Simulation summary

With r²SCAN, we obtain for tetragonal Zr4GeSb (P4/mcc, no. 124) an interband ε2 (3 eV) of 14 and an interband ε2 (5 eV) of 10. Calculations on tetragonal Sr5Pt2Au (I4/mcm, no. 140) with r²SCAN yield an interband ε2 (3 eV) of 4.9 and an interband ε2 (5 eV) of 4.4. With r²SCAN, we obtain for monoclinic Nb3V2W2 (C2/m, no. 12) an interband ε2 (3 eV) of 20 and an interband ε2 (5 eV) of 19. With r²SCAN, we obtain for rhombohedral Li2BaIn2Sn2 (R-3m, no. 166) an interband ε2 (3 eV) of 20 and an interband ε2 (5 eV) of 3.6.